Within r2SCAN meta-GGA, Al5As3Sb2 (Imm2) (+2% biaxial strain in the (001) plane) is found to have a wavenumber of the lowest-lying optical phonon at the Brillouin zone centre (negative if imaginary) of 65.92 1/cm, a lattice thermal conductivity at room temperature, averaged over x, y and z of 34.95 W/mK and an average lattice thermal conductivity of the isotopically pure crystal at room temperature of 35.68 W/mK.
Within GGA-PBEsol, CdSnSb2 (I-42d) (biaxially strained by -2.4% in the (100) plane) is found to have a wavenumber of the lowest-lying optical phonon at the Brillouin zone centre (negative if imaginary) of 25.84 1/cm.